| Crystal | Space group | System | Method | Mean distance to the nearest neighbour [Å] | Distance between the film's outermost nuclei [Å] | Shortest distance between two atoms [Å] |
|---|---|---|---|---|---|---|
| C49 TiSi2 | Cmcm | (001) surface, 8.8 Å film | LDA | 2.444 | 7.278 | 2.346 |